Calculated properties

With r2SCAN+rVV10, we obtain for one O2 molecule on free-standing monolayer h-BN with a 13-atom hole (the three rings about one B) whose 9 rim atoms each carry one H (in its physisorption well) a COM distance from the sheet midplane of 1.09 angstrom, a lateral distance of the center of mass from the defect center of 0.05 angstrom, an acute angle of the molecular axis to the layer normal of 88 deg, a sum of the net atomic Bader charges in the molecule of -0.01 e, a smallest separation between oxygen in the molecule and hydrogen in the sheet of 2.53 angstrom and a d(O–O) in the molecule of 1.224 angstrom. With r2SCAN+rVV10, we obtain for one NO molecule on free-standing nanoporous graphene (one C6 ring removed, 6 pore-edge C atoms replaced by O) (in its physisorption well on the way in) a COM distance from the sheet midplane of 2.76 angstrom, a lateral distance of the center of mass from the defect center of 2.91 angstrom, an angle between the line from the molecule's N to its O and the normal that points away from the sheet of 80 degrees, a sum of the net atomic Bader charges in the molecule of -0.08 e, a smallest separation between nitrogen in the molecule and carbon in the sheet of 2.74 angstrom and an intramolecular N-O bond length of 1.165 angstrom.